First-principles data

[r²SCAN with semicore states] a-InGaZnO4 cooled at a rate of 3 × 10¹² K/s, O atom (bonded to 1 In and 3 Zn at 1.96 to 2.11 Å), pristine structure from quench run 3 (remark: such values missed their lab check; a learned potential made the glass): quadrupole coupling C_Q of ¹⁷O = -2.82 MHz